DFT results

Q: What does r2SCAN+rVV10 give for FrAt2 (C2/m)?
A: The E(VB) − E(VB−1) is 0.64 eV.

Task: estimate the DFT-r2SCAN result for Cs2KCo(CN)6 (P21/c).
Answer: E(VB) − E(VB−1) 0.00 eV

Q: What does r2SCAN+rVV10 give for C14H10N4O6S (P-1)?
A: The E(VB) − E(VB−1) is 0.05 eV.

Task: estimate the DFT-r2SCAN result for BaMoO4 (P21/m).
Answer: E(VB) − E(VB−1) 0.00 eV